Simulation summary

When NaSmSe2 (R-3m) is calculated with r2SCAN+rVV10, the nearest-neighbour bond length d(Sm–Se) is 2.92 Å and the nearest-neighbour bond length d(Na–Se) is 3.02 Å.

When SrVO$_2$(PO$_4$) (P2$_1$/c) is calculated with r2SCAN, the nearest-neighbour bond length d(P–O) is 1.51 Å, the nearest-neighbour bond length d(V–O) is 1.62 Å and the nearest-neighbour bond length d(Sr–O) is 2.44 Å.

We ran r2SCAN+rVV10 on Cs2CeI2Br4 (I4/mmm) and found that its nearest-neighbour bond length d(Ce–Br) is 2.77 Å, its nearest-neighbour bond length d(Ce–I) is 3.01 Å and its nearest-neighbour bond length d(Cs–Br) is 4.00 Å.

When Ge$_3$Te$_2$Se (P$\bar{3}$m1) is calculated with r2SCAN+rVV10, the nearest-neighbour bond length d(Ge–Se) is 2.83 Å and the nearest-neighbour bond length d(Ge–Te) is 2.95 Å.

We ran r2SCAN on CaCrTeO$_6$ (P$\bar{3}$1c) and found that its nearest-neighbour bond length d(Cr–O) is 1.92 Å, its nearest-neighbour bond length d(Te–O) is 1.93 Å and its nearest-neighbour bond length d(Ca–O) is 2.39 Å.

We ran r2SCAN on La5Y3O12 (I212121) and found that its nearest-neighbour bond length d(Y–O) is 2.28 Å and its nearest-neighbour bond length d(La–O) is 2.39 Å.

We ran r2SCAN+rVV10 on TlGdS$_2$ (R$\bar{3}$m) and found that its nearest-neighbour bond length d(Gd–S) is 2.77 Å and its nearest-neighbour bond length d(Tl–S) is 3.22 Å.

When K$_2$Pd$_3$S$_4$ (Fddd) is calculated with r2SCAN, the nearest-neighbour bond length d(Pd–S) is 2.35 Å and the nearest-neighbour bond length d(K–S) is 3.37 Å.

We ran r2SCAN on Ta$_2$S (Pbcm) and found that its nearest-neighbour bond length d(Ta–S) is 2.43 Å and its shortest Ta–Ta distance is 2.81 Å.

When Ba$_3$SrSb$_2$O$_9$ (P$\bar{1}$) is calculated with r2SCAN, the nearest-neighbour bond length d(Sb–O) is 1.93 Å, the nearest-neighbour bond length d(Sr–O) is 2.37 Å and the nearest-neighbour bond length d(Ba–O) is 2.65 Å.

We ran r2SCAN+rVV10 on TiMoTe$_3$F (P3m1) and found that its nearest-neighbour bond length d(Ti–F) is 2.27 Å, its nearest-neighbour bond length d(Mo–Te) is 2.70 Å and its nearest-neighbour bond length d(Ti–Te) is 2.74 Å.

When CuInCr4S8 (F-43m) is calculated with r2SCAN, the nearest-neighbour bond length d(Cu–S) is 2.31 Å, the nearest-neighbour bond length d(Cr–S) is 2.39 Å and the nearest-neighbour bond length d(In–S) is 2.44 Å.